Q: What does Boltzmann transport at a constant relaxation time (r²SCAN's bands fitted to HSE06's, with spin-orbit coupling) give for La3GaO6 (space group Cmc2_1) (temperature: 300, bands: hse06, doping: 19)?
A: The Seebeck coefficient with 10¹⁹ holes per cm³ at 300 K from the bands alone is 499 μV/K, the conductivity mass with 10¹⁹ holes per cm³ at 300 K is 4.00 mₑ, the complexity factor with 10¹⁹ holes per cm³ at 300 K is 1.3, the peak power factor with holes at 300 K for 10 fs is 8.8 μW/(cm K²), the peak power factor with holes at 300 K for 10 fs along the best axis is 19.8 μW/(cm K²) and the ratio of the best axis's peak power factor with holes at 300 K to the worst axis's at that doping is 8.1.